hydroxylated (-111) surface of monoclinic HfO2 (2.3 terminal OH/nm², 2.3 bridging OH/nm², 2.3 H2O/nm²), surface Hf atom (bonded to 6 O, and to Cl of the adsorbate; 2.4 Å below the adsorbate-free surface's top heavy atom) beside reacted HCl (split into Cl (on Hf) and H (on O)), coverage 0.76 per nm² by HSE06 ΔSCF on r2SCAN+rVV10 geometries (remark: its lab check passed, but had no case like this; its calibration, in a metal, may not carry over; other products may be lower; less sure for a transition metal in a compound) => Hf 4f7/2 BE (vs. E_vac of the adsorbate-free surface, one-point calibration to experiment) 21.07 eV